DFT results

When cubic PdGa (space group #198) is calculated with r²SCAN, the density is 9.92 g/cm^3, the decomposition energy (negative if stable) is -75 meV/atom, the atomization energy per atom is 4.13 eV atom⁻¹ and the density of states at the Fermi energy is 0.26 per eV per atom.

We ran r2SCAN+rVV10 on monoclinic Al₄As₂S₃ (space group #9) and found that its density is 2.92 g/cm^3 and its atomization energy per atom is 4.31 eV atom⁻¹.

When Ba6Mn5O15 (space group R32) is calculated with r2SCAN+U, the density is 5.90 g/cm^3 and the decomposition energy (negative if stable) is 1 meV/atom.

When Tb2BeAl2B7 (space group Amm2) is calculated with r²SCAN, the density is 5.97 g/cm^3, the decomposition energy (negative if stable) is 54 meV/atom and the density of states at the Fermi energy is 0.15 per eV per atom.